Simulation summary

low-density non-crystalline SiO2, one Xe atom, lowest-energy interstitial site of one cell, centre 3.59 Å from the nearest pristine host atom, shortest contact with the host Xe···O 3.61 Å, static configuration / r2SCAN+rVV10 (remark: the glass is a bond-switching model) / Bader charge of Xe: 0.03 e / largest displacement of an atom of the glass: 0.02 Å / strain energy of the glass: 0.00 eV